Simulation summary

1. Mg3PN3 (P63/mmc, No. 194), under 1.5 GPa: DFT-PBEsol atomic volume 13 Å³ per atom
2. Pb2SSe (P4/mmm, No. 123): AM05 atomic volume 27 Å³ per atom